First-principles data

When LaPtSiGe in Amm2 is calculated with rev-vdW-DF2 (remark: doubtful: it includes the strain energy of another functional's geometry), the formation energy from the elements is -0.98 eV per atom.

We ran r2SCAN meta-GGA on orthorhombic ZrHfSn2S6 in Pmc21 and found that its formation energy from the elements is -1.30 eV per atom.

When orthorhombic NaB6C in Amm2 is calculated with DFT (PBEsol), the formation energy from the elements is -0.06 eV per atom.

When monoclinic Nb2TiZrI12 in C2/m is calculated with MS-B86bl (remark: doubtful: it includes the strain energy of another functional's geometry), the formation energy from the elements is -0.61 eV per atom.

When Mg3CuAl3Ge2 in P-62m is calculated with r2SCAN meta-GGA, the formation energy from the elements is -0.19 eV per atom.

When orthorhombic Ba2Pd4As2BiSb in Cmcm is calculated with r2SCAN meta-GGA, the formation energy from the elements is -0.81 eV per atom.

We ran DFT (PBEsol) on monoclinic Ga2Al2HgSb4Te in Pm and found that its formation energy from the elements is -0.11 eV per atom.

We ran r2SCAN+SOC on rhombohedral La2SbSe in R-3m (remark: doubtful: it includes the strain energy of another functional's geometry) and found that its formation energy from the elements is -1.91 eV per atom.

When cubic Ni6Sc2B in Fm-3m is calculated with DFT-LDA (remark: doubtful: it includes the strain energy of another functional's geometry), the formation energy from the elements is -0.55 eV per atom.

When tetragonal KHI2 in I4/mcm is calculated with AM05, the formation energy from the elements is -0.81 eV per atom.

When monoclinic YS2 in C2/m is calculated with MS0 (remark: doubtful: it includes the strain energy of another functional's geometry), the formation energy from the elements is -1.96 eV per atom.

When tetragonal Al3AgNiCo in I4/mmm is calculated with r2SCAN meta-GGA, the formation energy from the elements is -0.39 eV per atom.